Calculated properties

crystal & space group & system & functional & remark & result \\
\hline
monoclinic Bi$_{7}$SbS$_{12}$ & Pm, #6 & - & PET-OMAD-S+D3(BJ) (machine-learned potential) & - & G$_{H}$ 25.64 GPa; modulus of elasticity (Hill average) 65.76 GPa; highest zone-center phonon frequency of the computed cell 300.1 cm⁻¹; enthalpy of mixing ΔH$_{mix}$ from the Pnma end members Sb$_{2}$S$_{3}$ and Bi$_{2}$S$_{3}$ 0.853 meV/atom; Poisson's ratio (Voigt–Reuss–Hill average) 0.283 \\
Ag2GeS3 & Cmc21 & Bi substituting for Ge, 1 in 6 & optB88-vdW & doubtful: it includes the strain energy of another functional's geometry & energy of substitution 0.9 eV \\
tetragonal PtTa & P4/nmm, #129 & neutral tantalum monovacancy (VTa), 32-atom host supercell & PBEsol & - & density of electronic states g(E) within roughly 0.4 eV on either side of the Fermi level 0.565 states/eV per atom \\
orthorhombic BaSO$_{4}$ & Pnma, #62 & neutral barium monovacancy (VBa), 48-atom host supercell & HSE06 & - & computed largest eigenvalue gap in the neighborhood of the Fermi level 7.417 eV; computed HOMO-LUMO energy gap ΔE$_{HL}$ 0.200 eV; net μ$_{spin}$ per cell 2 Bohr magnetons; highest spin magnetic moment among all atomic sites 0.254 Bohr magnetons \\
rhombohedral Sn$_{4}$Pd$_{2}$Sb & R$\bar{3}$m, #166 & neutral tin monovacancy (VSn) (4-fold site), 28-atom host supercell & r2SCAN & - & average outward movement of the atoms coordinating the defect site 0.190 angstrom; largest host-atom relaxation distance 0.370 angstrom \\
CuHf$_{6}$Te$_{2}$ & - & (10$\bar{1}$0) thin film, ≈13-Å-thick layer with the outermost Hf substituted by Sn, indices in the ordered crystal's lattice basis & HISS & - & computed E$_{gap}$ 0.0 eV \\
orthorhombic Al$_{6}$Ni$_{5}$Pt & Pmmm, #47 & neutral nickel monovacancy (VNi) (site 1 of 3), 24-atom cell, chemical potentials of the pure elements & LDA & doubtful: it includes the strain energy of another functional's geometry & E$_{f}$ 1.3 eV \\
tetragonal CuPd$_{5}$Mg$_{4}$ & P4/mmm, #123 & platinum replacing palladium (PtPd) (next to 4 Cu, 4 Mg and 6 Pd), on 1 of 20 sublattice sites & r²SCAN+D3(BJ)-ATM & - & density of electronic states g(E) within roughly 0.4 eV on either side of the Fermi level 0.286 states/eV per atom \\
tetragonal SnPb$_{3}$S$_{2}$Se$_{2}$ & P4/mmm, #123 & (110) surface, film thickness 14.9 Å & MGGAC & - & ionization potential 4.2 eV \\
orthorhombic Mo$_{3}$Nb$_{2}$Si$_{10}$ & Fmmm, #69 & (010) surface, film thickness 8.0 Å & TM & doubtful: it includes the strain energy of another functional's geometry & γ$_{surf}$ 2.5 J m-2 \\
CdZn7S7Se & P3m1 & Br substituting for Se, 1 in 4 & HSE06 & - & computed HOMO-LUMO energy gap ΔE$_{HL}$ 0.000 eV \\
tetragonal AlMo & P4/nmm, #129 & (100) surface, film thickness 9.6 Å & HSE06 & - & E$_{vac}$ − E$_{F}$ 4.0 eV \\
monoclinic GaInSe$_{2}$ & C2/m, #12 & isolated sheet, 2-layer & HSE12 & - & computed E$_{gap}$ 2.4 eV \\
Pt2AlIn2 & Cm & - & HISS & doubtful: it includes the strain energy of another functional's geometry & enthalpy of mixing ΔH$_{mix}$ from the P$\bar{3}$m1 end members Pt$_{2}$In$_{3}$ and Pt$_{2}$Al$_{3}$ 85.16 meV/atom \\
monoclinic TaAlS$_{4}$ & P2/m, #10 & - & LDA & - & density of electronic states g(E) within roughly 0.4 eV on either side of the Fermi level 0.172 states/eV per atom \\
hexagonal AgScGe & P$\bar{6}$2m, #189 & - & TM & - & density of electronic states g(E) within roughly 0.4 eV on either side of the Fermi level 0.243 states/eV per atom \\